DFT results

Within transition-state theory on r2SCAN+rVV10, the reaction Ru(PhEt)(Et-chd) → Ru(PhEt)* + Et-chd* (Ru(PhEt)(Et-chd) = (1-ethyl-1,4-cyclohexadiene)(ethylbenzene)ruthenium) at a full inhibitor layer of butanethiol (bound by BuSH → C4H9S* + ½ H2; 6.1 per nm²) on bare Cu(111) (1.48 nm² cell, gas at 10 Pa) (remark: not checked against measurements; a structure isn't fully relaxed; a surface atom is drawn up, over an unknown barrier; from a constrained structure, not a true saddle; its electronic state is in doubt; with estimated vibrations) is found to have a log10 of the attempt frequency for reaction from the adsorbed state in s⁻¹ at 250 °C of 15.9 and a decadic logarithm of the rate coefficient in s⁻¹ for reaction out of the adsorbed state at 250 °C of -32.8. The reaction Hf(NMe2)4 → Hf(NMe2)3* + NMe2* (Hf(NMe2)4 = tetrakis(dimethylamido)hafnium) at a full inhibitor layer of (3-aminopropyl)triethoxysilane (bound by APTES → SiC7H18NO2* + C2H5O*; 1.3 per nm²) on bare W(110) slab (1.48 nm² periodic slab, gas held at 10 Pa) was studied in transition-state theory on r2SCAN+rVV10 (remark: not checked against measurements; an unconfirmed saddle; the reference layer relaxed to a lower form; with estimated vibrations), where its log10 of the attempt frequency for reaction from the adsorbed state in s⁻¹ at 250 °C equals 8.2 and its decadic logarithm of the rate coefficient in s⁻¹ for reaction out of the adsorbed state at 250 °C equals -17.9. The reaction N-H* + Hf(NMe2)4 → N-Hf(NMe2)3* + HNMe2 (Hf(NMe2)4 = tetrakis(dimethylamido)hafnium) on monoclinic HfO2(001) after amination to coverages of 3.8 nm⁻² bridging NH2 and 3.8 nm⁻² bridging OH (1.06 nm² periodic slab, gas held at 10 Pa) was studied in transition-state theory on r2SCAN+rVV10 (remark: this method missed its lab check on sticking probabilities; crowded by its periodic images; the slab has a lower form; with estimated vibrations), where its log10 of the attempt frequency for reaction from the adsorbed state in s⁻¹ at 250 °C equals 14.0 and its decadic logarithm of the rate coefficient in s⁻¹ for reaction out of the adsorbed state at 250 °C equals 8.9. The reaction HfCp(NMe2)3 → C11H22HfN3* + H* (by C-H scission; HfCp(NMe2)3 = (cyclopentadienyl)tris(dimethylamido)hafnium) at a full inhibitor layer of butyltrihydroxysilane (bound by Si(nBu)(OH)3 → SiC4H11O3* + ½ H2; 5.1 per nm²), less one molecule per cell, on bare Ru(0001) slab (1.57 nm² periodic slab, gas held at 10 Pa) was studied in transition-state theory on r2SCAN+rVV10 (remark: not checked against measurements; a higher saddle may lie on the way; an unconfirmed saddle; the reference layer relaxed to a lower form; with estimated vibrations), where its log10 of the attempt frequency for reaction from the adsorbed state in s⁻¹ at 250 °C equals 8.4 and its decadic logarithm of the rate coefficient in s⁻¹ for reaction out of the adsorbed state at 250 °C equals -14.4. Within transition-state theory on r2SCAN+rVV10, the reaction [C8H17S]* + Ru(EtCp)2 → EtCp* + [C8H17S]Ru(EtCp) (Ru(EtCp)2 = bis(ethylcyclopentadienyl)ruthenium) at a full inhibitor layer of 1-octanethiol (bound by OctSH → C8H17S* + ½ H2; 5.6 per nm²), less one molecule per cell, on bare TiN(100) (1.78 nm² cell, gas at 10 Pa) (remark: not checked against measurements; from a constrained structure, not a true saddle; the reference layer relaxed to a lower form; with estimated vibrations) is found to have a log10 of the attempt frequency for reaction from the adsorbed state in s⁻¹ at 250 °C of 13.5 and a decadic logarithm of the rate coefficient in s⁻¹ for reaction out of the adsorbed state at 250 °C of -63.6. Within transition-state theory on r2SCAN+rVV10, the reaction AlCl3 → AlCl2* + Cl* at a full inhibitor layer of aniline (bound by aniline → C6H6N* + ½ H2; 2.6 per nm²) on bare Mo(110) slab (1.54 nm² periodic slab, gas held at 10 Pa) (remark: not checked against measurements; the inhibitors move aside, over an unknown barrier; with estimated vibrations) is found to have a log10 of the attempt frequency for reaction from the adsorbed state in s⁻¹ at 250 °C of 13.1 and a decadic logarithm of the rate coefficient in s⁻¹ for reaction out of the adsorbed state at 250 °C of -8.6. The reaction [C4H12NSi]* + Ta(NMe2)5 → NMe2* + [C4H12NSi]Ta(NMe2)4* (Ta(NMe2)5 = pentakis(dimethylamido)tantalum) at a full inhibitor layer of bis(dimethylamino)dimethylsilane (bound by SiMe2(NMe2)2 → SiC4H12N* + C2H6N*; 1.3 per nm²) on bare cubic TaN(100), distorted (1.54 nm² periodic slab, gas held at 10 Pa) was studied in transition-state theory on r2SCAN+rVV10 (remark: not checked against measurements; from a constrained structure, not a true saddle; its electronic state is in doubt; the ideal slab's distortion is peculiar to this cell; with estimated vibrations), where its log10 of the attempt frequency for reaction from the adsorbed state in s⁻¹ at 250 °C equals 10.2 and its decadic logarithm of the rate coefficient in s⁻¹ for reaction out of the adsorbed state at 250 °C equals -42.8. The reaction O-H* + Ru(EtCp)2 → O-Ru(EtCp)* + EtCpH (Ru(EtCp)2 = bis(ethylcyclopentadienyl)ruthenium) at a full inhibitor layer of phenol (bound by phenol + OH* → C6H5O* + H2O; 4.1 per nm²), less one molecule per cell, on a-SiO2 with an OH site density of 4.1 sites/nm² (1.45 nm² periodic slab, gas held at 10 Pa) was studied in transition-state theory on r2SCAN+rVV10 (remark: not checked against measurements; from a constrained structure, not a true saddle; one patch of a glass that a learned potential made; the slab has a lower form; with estimated vibrations), where its log10 of the attempt frequency for reaction from the adsorbed state in s⁻¹ at 250 °C equals 11.1 and its decadic logarithm of the rate coefficient in s⁻¹ for reaction out of the adsorbed state at 250 °C equals -47.6. The reaction SiHCl3 → SiHCl2* + Cl* (with one of the surface's OH pulled off it and onto the Si, so that the unit has no bond to the surface) on a-Al2O3 with an OH site density of 7.2 sites/nm² (1.11 nm² periodic slab, gas held at 10 Pa) was studied in transition-state theory on r2SCAN+rVV10 (remark: this method missed its lab check on sticking probabilities; a higher saddle may lie on the way; includes a surface proton's move; one patch of a glass that a learned potential made; other bonds change too; the slab has a lower form; with estimated vibrations), where its log10 of the attempt frequency for reaction from the adsorbed state in s⁻¹ at 250 °C equals 12.9. The reaction O-H* + Hf(MeCp)2Me(OMe) → O-Hf(MeCp)2(OMe)* + CH4 (Hf(MeCp)2Me(OMe) = methoxo(methyl)bis(methylcyclopentadienyl)hafnium) on a-InGaZnO4 with an OH site density of 6.9 sites/nm² (1.16 nm² periodic slab, gas held at 10 Pa) was studied in transition-state theory on r2SCAN+rVV10 (remark: this method missed its lab check on sticking probabilities; one patch of a glass that a learned potential made; the slab has a lower form), where its log10 of the attempt frequency for reaction from the adsorbed state in s⁻¹ at 250 °C equals 12.7 and its decadic logarithm of the rate coefficient in s⁻¹ for reaction out of the adsorbed state at 250 °C equals 8.0.